{"formula": "BiSbTa2Se8", "case": "nanosheet", "xc": "RPBE", "vacuum work function [eV]": 5.30}